DFT results

the rhombohedral InSe(0001)/AgGaSe2(110) interface was studied in r2SCAN+rVV10, where its interface separation energy equals 0.19 J/m^2, its shortest interatomic distance across the interface equals 3.37 Å and its interface dipole potential step ΔV equals 0.00 eV.
Within r2SCAN+rVV10, P4/mmm MnIr(101) on Pbcn Mo2C(010) is found to have an interface separation energy of 4.74 J/m^2, a shortest interatomic distance across the interface of 2.05 Å and a ΔΦ (MnIr relative to Mo2C) of 0.62 eV.
I4/mcm CuAl2(101) on I-42d CuBSe2(110) was studied in r2SCAN+rVV10 (remark: this method failed a lab check: work of separation), where its interface separation energy equals 1.00 J/m^2.
Within r2SCAN+rVV10, Ta(110)/FeSi-type CoSi(001) (remark: this method failed its lab check) is found to have a work of interfacial separation per unit area of 4.60 J/m^2, an interfacial work of adhesion (bounded above by 2γ of the metal) of 4.60 J/m^2 and a θc of 53 degrees.
Within r2SCAN+rVV10, the ZnTiO3(10-14)/LaSb5O12(10-14) interface is found to have an interface separation energy of 0.97 J/m^2, a shortest interatomic distance across the interface of 1.99 Å and an interface dipole potential step ΔV of -0.29 eV.
the CaWO4(001)/B6O(01-12) interface was studied in r2SCAN+rVV10, where its interface separation energy equals 2.19 J/m^2, its shortest interatomic distance across the interface equals 1.46 Å and its interface dipole potential step ΔV equals -1.65 eV.
Ibam Ba2ZnSb2(010) on R-3m BaNiF6(10-10) was studied in r2SCAN+rVV10, where its interface separation energy equals 3.39 J/m^2, its shortest interatomic distance across the interface equals 1.94 Å and its interface dipole potential step ΔV equals -4.00 eV.
P63/mmc AlTi4N3(0001) on Pnma NdRhO3(100) was studied in r2SCAN+rVV10 (remark: this method failed a lab check: work of separation), where its interface separation energy equals 6.10 J/m^2.
Within r2SCAN+rVV10, the Ti5Si4(001)/Ru(0001) interface is found to have an interface separation energy of 4.23 J/m^2, a shortest interatomic distance across the interface of 2.20 Å and a ΔΦ (Ti5Si4 relative to Ru) of -1.48 eV.
Within r2SCAN+rVV10, double-layer GaGeTe (remark: this method failed a lab check: work of separation) is found to have a separation work of 0.254 J/m^2.
the LaRh2(110)/Zn2V2O7(021) interface was studied in r2SCAN+rVV10 (remark: this method failed a lab check: work of separation), where its interface separation energy equals 1.95 J/m^2.
Within r2SCAN+rVV10, the PtAl(110)/Ca3PN(110) interface (remark: this method failed a lab check: work of separation) is found to have an interface separation energy of 2.74 J/m^2.
Within r2SCAN+rVV10, the BAs(111)B/InSiTe3(0001) interface is found to have an interface separation energy of 0.47 J/m^2 and a shortest interatomic distance across the interface of 3.50 Å.
Within r2SCAN+rVV10, the ZrSiS(001)/HoHg(110) interface is found to have an interface separation energy of 1.50 J/m^2, a shortest interatomic distance across the interface of 2.61 Å and a ΔΦ (ZrSiS relative to HoHg) of 1.03 eV.
the HfO2(010) (Pbca)/BiOF(001) interface was studied in r2SCAN+rVV10, where its interface separation energy equals 2.01 J/m^2, its shortest interatomic distance across the interface equals 2.05 Å and its interface dipole potential step ΔV equals 0.91 eV.
the MoP(0001)/ScAl3N4(010) [wurtzite (11-20)] interface was studied in r2SCAN+rVV10 (remark: this method failed a lab check: work of separation), where its interface separation energy equals 3.20 J/m^2.